{"formula": "CuSnO2", "case": "sheet, -1.5% biaxial strain in its plane", "xc": "GGA-PBEsol", "mean nearest-neighbor separation [Å]": 1.980, "out-of-plane distance between the outermost atoms [Å]": 1.588, "shortest Cu nearest-neighbour distance [Å]": 1.899, "largest Cu–ligand distance in the first coordination shell [Å]": 1.899}
{"formula": "SnZnAu2S4", "sg": "I-42m", "case": "cell parameters taken from Au2ZnSnSe4", "xc": "GGA-PBEsol", "mean nearest-neighbor separation [Å]": 2.525, "⟨dNN⟩ (S site, 4-fold coordination) [Å]": 2.552}